KAu(IO3)4 (space group No. 5); r2SCAN; square root of the a-axis mean-square displacement of I at 298 K 0.102 Å; rms displacement of I along the b axis at 298 K 0.119 Å; root mean square atomic displacement (I, ∥ c, 298 K) 0.105 Å; square root of the a-axis mean-square displacement of O at 298 K 0.137 Å; rms displacement of O along the b axis at 298 K 0.144 Å; root mean square atomic displacement (O, ∥ c, 298 K) 0.143 Å